DFT results

According to PBE+D4, As2 Ga4 N1 P1 [I-4] has a V/N of 19 A^3/atom.
At the r2SCAN meta-GGA level, H1 P1 Zn2 [P-6m2] shows a V/N of 16 A^3/atom.